According to LDA, sodium strontium aluminum hydride (NaSrAlH6) (F-43m) has a relative permittivity ε_r (electronic contribution, averaged over directions) of 4.124, a directionally averaged long-wavelength refractive index of 2.031 and a Δn (n_e − n_o) of 0.000. According to r2SCAN, indium gallium aluminum antimonide (InGaAl2Sb4) (Cm) (remark: doubtful) has a relative permittivity ε_r (electronic contribution, averaged over directions) of 12.43 and a directionally averaged long-wavelength refractive index of 3.525.